First-principles data

Crystal; System; Functional; Remark; Thermochemical threshold energy at 0 K [eV]
the gas-phase ion-pair formation e⁻ + Mo(C4H6)(CO)4 → Mo(C4H6)(CO)3⁻ + CO⁺ + e⁻; ligand: butadiene; B2GP-PLYP-D3(BJ)//ωB97X-D3(BJ); not checked against measurements; 13.75